Computed values

| crystal | space group | theory | bulk modulus B_0 [GPa] |
|---|---|---|---|
| Ba2GaGeP | P2_1/m | r²SCAN | 31 |